DFT results

| Compound | Symmetry | System | Theory | Remark | Atomic volume [Å^3/atom] |
|---|---|---|---|---|---|
| Ta2Mo2S7Te | P3m1 | +0.5% uniaxial strain along [1-100] | rev-vdW-DF2 | - | 19.6 |
| cubic Cd3PbTe4 | Pm-3m, No. 221 | - | r²SCAN | doubtful | 29.8 |